First-principles data

Sn_{Ga}-V_{Ga} in GaAs (charge -1, spin 1/2, about C1 symmetry, nucleus: As with 3 Ga at 2.45 to 2.46 Å, with the most spin) was studied in PBEsol on HSE06 geometries (remark: probably depends on the cell's size; sensitive to the k-mesh; rough, as it's sensitive to the k-mesh), where its eQV_zz/h at the ⁷⁵As nucleus equals 28.9 MHz.